Simulation summary

crystal; symmetry; case; method; remark; result
Au1 Cu1 Ge1 S4 Zn1; I4̄; -; r²SCAN; -; "volumetric mass density 5.521 g/cm^3; mean nearest-neighbor separation 2.303 Å; a-axis lattice constant 5.405 Å; cell length c 10.85 Å; avg. distance from Cu to its 4 NNs 2.315 Å; avg. distance from Au to its 4 NNs 2.475 Å"
Au1 Pd3; R3̄m; -; r2SCAN+SOC; -; calculated bandgap energy 0.00 eV
Al1 Cu1 Nb1 Ni1; F4̄3m; -; DFT-LDA; -; average volume per atom 13.0 Å^3/atom
SrScIr4; F-43m; -; r2SCAN-L; -; density of states N(E) averaged over approximately EF ± 0.2 eV 0.903 states/eV per atom
K3EuBi2S6; C2/m; -; GGA-PBEsol; -; average volume per atom 26.5 Å^3/atom
MoOCl₄ (molybdenum oxide tetrachloride); I4; -; SevenNet-0+D3(BJ) (machine-learned potential); doubtful; average volume per atom 22.3 Å^3/atom
epsilon-indium(II) selenide; P6̄m2; +1.5% uniaxial strain along [11-20]; DFT-LDA; -; average volume per atom 28.1 Å^3/atom
Au1 Cu1 Sn1; F4̄3m; -; revTPSS; -; average volume per atom 19.7 Å^3/atom